Computed values

formula  space group  theory  remark  highest phonon wavenumber at q = 0 (without LO–TO splitting) [cm^-1]
VCoSi  R3̄m  SevenNet-0 (machine-learned potential)  without LO-TO splitting  301